{"compound": "LaPt4Zn2Al", "space_group": "R-3m, #166", "method": "DFT-r2SCAN", "lattice constant a [Å]": 4.294, "lattice constant c [Å]": 26.27, "density [g/cm³]": 12.79, "mean distance to the nearest neighbour [Å]": 2.610, "shortest distance between two atoms [Å]": 2.484}
{"compound": "D022 NbPd3", "space_group": "I4/mmm", "system": "Ca substituting for Nb, 1 in 9", "method": "DFT-r2SCAN", "lattice constant a [Å]": 3.924, "lattice constant c [Å]": 8.032, "mean distance from the doped site to its 12 nearest neighbours [Å]": 2.876, "change in volume per atom [%]": 1.264}
{"compound": "ThIn2PbTe4", "space_group": "P2/m, #10", "system": "Br_Te defect (next to 3 In, 2 Pb and 1 Th), 1 in 16", "method": "DFT-r2SCAN", "lattice constant a [Å]": 7.987, "lattice constant b [Å]": 4.528, "lattice constant c [Å]": 8.408, "mean distance from the doped site to its 6 nearest neighbours [Å]": 3.475, "change in volume per atom [%]": -0.156}
{"compound": "Cu2InGaO4", "space_group": "P-3m1", "system": "Ge substituting for Ga, 1 in 4", "method": "DFT-r2SCAN", "lattice constant a [Å]": 3.151, "lattice constant c [Å]": 11.62, "mean distance from the doped site to its 6 nearest neighbours [Å]": 2.017, "change in volume per atom [%]": 1.171}